Calculated properties

We ran PBEsol on rescaled r²SCAN geometries on the Si-Ti pair (Si on Cu's site and Ti on Cu's site) in copper (Cu) (Fm-3m, cubic) (supercell, N_sites = 108) (remark: not checked against measurements; only an order of magnitude, with no vibrational entropy) and found that its log10 of the equilibrium pairing constant (the pairs' concentration over the product of the lone atoms', all per host atom, in dilute solution at 100 °C) is 2.0 and its log10 of the equilibrium pairing constant (the pairs' concentration over the product of the lone atoms', all per host atom, in dilute solution at 400 °C) is 1.8.
We ran DFT-r2SCAN on the Cu-O pair (Cu on Co's site and interstitial O) in Co (Fm-3m) (108-site supercell) (remark: not checked against measurements; r2SCAN overstates cobalt's moment; only an order of magnitude, with no vibrational entropy) and found that its log10 of the equilibrium pairing constant (the pairs' concentration over the product of the lone atoms', all per host atom, in dilute solution at 100 °C) is 1.6 and its log10 of the equilibrium pairing constant (the pairs' concentration over the product of the lone atoms', all per host atom, in dilute solution at 400 °C) is 1.3.
We ran PBEsol on rescaled r²SCAN geometries on the Cl-N pair (Cl on Mo's site and interstitial N) in molybdenum (Mo) (Im-3m, cubic) (supercell, N_sites = 108) (remark: not checked against measurements; the interaction reaches far, so further shells and periodic images may matter; only an order of magnitude, with no vibrational entropy) and found that its log10 of the equilibrium pairing constant (the pairs' concentration over the product of the lone atoms', all per host atom, in dilute solution at 100 °C) is 15.8 and its log10 of the equilibrium pairing constant (the pairs' concentration over the product of the lone atoms', all per host atom, in dilute solution at 400 °C) is 8.6.
We ran DFT-r2SCAN on the F-H pair (F off-centre on a vacant Ru site and interstitial H) in elemental ruthenium (Ru) (P63/mmc, hexagonal) (supercell, N_sites = 96) (remark: not checked against measurements; may include binding to the vacancy beside F; the interaction reaches far, so further shells and periodic images may matter; only an order of magnitude, with no vibrational entropy) and found that its log10 of the equilibrium pairing constant (the pairs' concentration over the product of the lone atoms', all per host atom, in dilute solution at 100 °C) is 7.1 and its log10 of the equilibrium pairing constant (the pairs' concentration over the product of the lone atoms', all per host atom, in dilute solution at 400 °C) is 4.2.